DFT results

r2SCAN gives Ni2CuSn (Pmmn, No. 59) a mean Bader basin volume (Ni) of 12.1 Å³, a mean Bader basin volume (Cu) of 11.7 Å³ and a mean Bader basin volume (Sn) of 15.8 Å³. r2SCAN+rVV10 gives Ba2ScAlS5 (Cmc21) a mean Bader basin volume (Ba) of 25.5 Å³, a mean Bader basin volume (Sc) of 10.4 Å³, a mean Bader basin volume (Al) of 5.4 Å³ and a mean Bader basin volume (S) of 31.3 Å³. r2SCAN+rVV10 gives Tl4YNp3S8 (R-3m, No. 166) a mean Bader basin volume (Tl) of 30.1 Å³, a mean Bader basin volume (Y) of 14.7 Å³, a mean Bader basin volume (Np) of 20.9 Å³ and a mean Bader basin volume (S) of 28.8 Å³. r2SCAN predicts that DyAgSn (P63mc, No. 186) has a mean Bader basin volume (Dy) of 18.2 Å³, a mean Bader basin volume (Ag) of 23.5 Å³ and a mean Bader basin volume (Sn) of 29.1 Å³. r2SCAN gives Ti4V3Cr5 (Amm2, No. 38) a mean Bader basin volume (Ti) of 11.0 Å³, a mean Bader basin volume (V) of 14.2 Å³ and a mean Bader basin volume (Cr) of 15.9 Å³. r2SCAN+rVV10 gives C19H16FeOS (P1, No. 1) a mean Bader basin volume (Fe) of 10.2 Å³, a mean Bader basin volume (H) of 6.5 Å³, a mean Bader basin volume (C) of 10.5 Å³, a mean Bader basin volume (O) of 14.0 Å³ and a mean Bader basin volume (S) of 26.0 Å³. r2SCAN gives Ca2Pt4SnSi3 (P-4m2, No. 115) a mean Bader basin volume (Ca) of 13.2 Å³, a mean Bader basin volume (Pt) of 24.9 Å³, a mean Bader basin volume (Sn) of 18.2 Å³ and a mean Bader basin volume (Si) of 13.5 Å³. r2SCAN+rVV10 predicts that Pu2Br5 (P21/m, No. 11) has a mean Bader basin volume (Pu) of 22.2 Å³ and a mean Bader basin volume (Br) of 34.3 Å³.